monoclinic HfO2, La_Hf–H_i center, charge state -2
functional: r2SCAN meta-GGA
remark: such values missed their lab check
initial-state O 1s core-level shift ΔEB with respect to the perfect crystal for the atom at 1.9 Å from the defect centre: -0.89 eV
initial-state O 1s core-level shift ΔEB with respect to the perfect crystal for the atom at 2.1 Å from the defect centre: -0.76 eV
initial-state O 1s core-level shift ΔEB with respect to the perfect crystal for the atom at 2.7 Å from the defect centre: -0.52 eV
O 1s binding energy shift from the defect-free crystal in the initial-state approximation, for one atom 2.8 Å from the defect centre (lower value of 2 site types at this distance): -0.65 eV
O 1s BE(defective) − BE(pristine), initial state only, single atom, higher-valued of 2 kinds of site at 2.8 Å from the defect centre: -0.37 eV
initial-state O 1s core-level shift ΔEB with respect to the perfect crystal for the atom at 2.9 Å from the defect centre: -0.22 eV

m-ZrO2, F_O–La_Zr center, charge state 0, at the O site coordinated by 3 Zr at 2.05–2.16 Å
functional: r2SCAN meta-GGA
remark: such values missed their lab check
initial-state O 1s core-level shift ΔEB with respect to the perfect crystal for the atom at 4.9 Å from the defect centre: 0.30 eV
initial-state O 1s core-level shift ΔEB with respect to the perfect crystal for the atom at 5.4 Å from the defect centre: -0.17 eV

anatase TiO2, Bi_Ti defect, charge state -1
functional: r2SCAN meta-GGA
remark: such values missed their lab check
initial-state EB(defective) − EB(pristine) for O 1s, averaged over 4 atoms 2.2 Å from the defect center: -0.15 eV
initial-state EB(defective) − EB(pristine) for O 1s, averaged over 2 atoms 2.3 Å from the defect center: -0.28 eV
initial-state O 1s core-level shift ΔEB with respect to the perfect crystal for the atom at 3.9 Å from the defect centre: -0.05 eV
initial-state EB(defective) − EB(pristine) for O 1s, averaged over 2 atoms 4.4 Å from the defect center: -0.30 eV

hexagonal La2O3 (space group P-3m1), Si_La–Y_La center, charge state +1
functional: r2SCAN meta-GGA
remark: such values missed their lab check
initial-state O 1s core-level shift ΔEB with respect to the perfect crystal for the atom at 4.9 Å from the defect centre: 0.00 eV
initial-state O 1s core-level shift ΔEB with respect to the perfect crystal for the atom at 5.3 Å from the defect centre: -0.29 eV

cubic Sc2O3, F_O–Zr_Sc center, charge state 0, at the Sc site coordinated by 6 O at 2.08–2.16 Å
functional: r2SCAN meta-GGA
remark: such values missed their lab check
initial-state O 1s core-level shift ΔEB with respect to the perfect crystal for the atom at 2.1 Å from the defect centre: 0.37 eV
initial-state O 1s core-level shift ΔEB with respect to the perfect crystal for the atom at 2.2 Å from the defect centre: 0.23 eV
initial-state O 1s core-level shift ΔEB with respect to the perfect crystal for the atom at 2.3 Å from the defect centre: 0.25 eV
initial-state O 1s core-level shift ΔEB with respect to the perfect crystal for the atom at 2.6 Å from the defect centre: 0.30 eV
initial-state EB(defective) − EB(pristine) for O 1s, averaged over 2 atoms 3.1 Å from the defect center: 0.18 eV
initial-state O 1s core-level shift ΔEB with respect to the perfect crystal for the atom at 3.3 Å from the defect centre: 0.12 eV